Computed values

We ran r2SCAN+rVV10//rev-vdW-DF2 on the reaction CCHCHCHC* + O* → CCHCHCC* + OH* on Mo(110) (remark: not checked against measurements) and found that its ΔE_rxn (species adsorbed separately) is 0.68 eV.

We ran RPBE//rev-vdW-DF2 on *IrI₂ → *IrI + *I on the Al/Ir-terminated IrAl(110) facet (remark: this method puts whole depositions too far uphill) and found that its ΔE_rxn (species adsorbed separately) is 0.23 eV.

When the reaction aniline → NHPh* + H* (by N-H scission, opening one of the surface's Si-Si bonds) on Si(100)-(2×1), with one H on each dimer atom (1.18 nm² cell) is calculated with optB88-vdW//r2SCAN+rVV10 (remark: not checked against measurements), the reaction energy with the products still adsorbed, referenced to the separated reactants is -0.76 eV.

We ran optB88-vdW//r2SCAN+rVV10 on the reaction RuCpEt(CO)2 → Ru(C5H5)Et(CO)* + CO (RuCpEt(CO)2 = dicarbonyl(cyclopentadienyl)(ethyl)ruthenium) on a-Si₃N₄ with 4.3 NH₂/nm² and 4.3 NH/nm² (lateral cell area: 1.16 nm²) (remark: not checked against measurements; its edge-sharing tetrahedra may be unusually reactive; one patch of a glass that a learned potential made; the slab has a lower form) and found that its reaction energy with the products still adsorbed, referenced to the separated reactants is 0.24 eV, its reaction energy between isolated reactants and isolated products is 0.59 eV and its energy of desorption of the volatile product is 0.35 eV.

We ran rev-vdW-DF2 on SiHCl(ads) → SiH(ads) + Cl(ads) on Si-terminated IrSi(011) (axes b < a < c) (remark: not checked against measurements) and found that its ΔE_rxn (species adsorbed separately) is -0.01 eV.

When the reaction BO* → B* + O* on Ru(0001) is calculated with optB88-vdW//rev-vdW-DF2 (remark: not checked against measurements), the ΔE_rxn (species adsorbed separately) is 0.42 eV.

We ran r2SCAN+rVV10 on the reaction Hf(NEtMe)4 → C12H31HfN4* + H* (by C-H scission; Hf(NEtMe)4 = tetrakis(ethylmethylamido)hafnium) on bare Cu(100) (1.01 nm² cell) (remark: not checked against measurements) and found that its reaction energy from the separated reactants to the adsorbed products, with the surface annealed is -1.98 eV.

When the reaction GeCl2(g) → GeCl2* (addition to dangling bonds; the Ge atom bridges the two sites) at the two atoms of one dimer (bare Ge and bare Ge) on otherwise Cl-passivated Si(001)-2×1 surface (2.36 nm² slab cell) is calculated with r2SCAN+rVV10 (remark: not checked against measurements), the reaction energy ΔE, separated reactants → product is -1.29 eV.

We ran optB88-vdW//rev-vdW-DF2 on the reaction CHCHC* → C2H2* + C* on Ni/Si-terminated NiSi(010) (axes b < a < c) (remark: not checked against measurements) and found that its ΔE_rxn (species adsorbed separately) is 0.47 eV.

When the surface reaction CH₂CH_ads → CH₂_ads + CH_ads on RuAl(100), Al termination is calculated with RPBE//rev-vdW-DF2 (remark: not checked against measurements), the ΔE_rxn (species adsorbed separately) is 0.85 eV.

We ran r2SCAN+rVV10 on the reaction [C3H7O]* + Mo(CO)6 → [C3H7O]Mo(CO)5* + CO at a full inhibitor layer of isopropanol (bound by iPrOH → C3H7O* + ½ H2; 4.0 per nm²) on bare W(110) (1.48 nm² cell) (remark: not checked against measurements) and found that its reaction energy between isolated reactants and isolated products is 0.02 eV.

We ran ωB97M-V//r2SCAN+rVV10 on the reaction HfCpCl3 → Hf(C5H5)Cl2* + Cl* (HfCpCl3 = trichloro(cyclopentadienyl)hafnium) on a-HfO₂ (6.7 OH/nm²) (lateral cell area: 1.19 nm²) (remark: not checked against measurements; one patch of a glass that a learned potential made) and found that its reaction energy with the products still adsorbed, referenced to the separated reactants is -2.25 eV.